When the band of the bend of SiH bonded to Ge and two Si (2 modes per cell) at the reacting site before the step SiH2Cl* → SiH* + HCl(g) (at two bonded surface atoms (Ge-SiH2Cl and Ge-H)) on otherwise H-covered Si(110) (1.3 nm² cell) is calculated with r2SCAN+rVV10, the ω_harm (intensity-weighted mean) is 626 cm-1 and the harmonic vibrational frequency upon H-to-D isotopic substitution is 470 cm-1.
We ran PBEsol on the band of the Si-N stretch of NH2 bonded to Hf and Si (mixed with the motion of the slab's own bonds; one mode per cell) at the reacting site after the step N-H* + Hf(NEtMe)4 → N-Hf(NEtMe)3* + HNEtMe on α-cristobalite SiO2(101) slab bearing 4.9 NH2 per square nanometer of surface (1.6 nm² cell) (remark: such values missed their lab check in r2SCAN+rVV10; one of several forms of this termination; the product may have lower forms; less sure, as it couples to atoms that were held) and found that its harm. freq. is 783 cm-1.
When the band of the symmetric N-H stretch of hydrogen-bonded NH2 bonded to Si (one mode per cell) at the reacting site before the step N-MoF5* + NH3 → N-MoF4(NH2)* + HF (earlier: MoF6 binds at N-H and loses F as HF; one surface proton had also moved) on β-Si3N4(0001) surface terminated with 6.0 NH2 and 6.0 NH per nm² (1.5 nm² cell) is calculated with rev-vdW-DF2 (remark: such values missed their lab check in r2SCAN+rVV10), the harm. freq. is 3382 cm-1.